Calculated properties

## strontium selenite (SrSeO₃) (No. 11), Sr-site Ni
r2SCAN with HSE06 band edges results
transition level above valence band (+1/0): 0.71 eV
transition level below conduction band (+1/0): 4.43 eV
transition level above valence band (0/-1): 3.76 eV
transition level below conduction band (0/-1): 1.39 eV
transition level above valence band (-1/-2): 4.02 eV
transition level below conduction band (-1/-2): 1.13 eV

## Ba₃ZnGa (No. 63)
r2SCAN+rVV10 results
exfoliation energy: 37.6 meV/Å²
exfoliation energy: 126 meV/atom
layer states at Fermi level: 0.63 per eV per atom
layer work function: 2.49 eV
layer thickness between outermost nuclei: 7.77 Å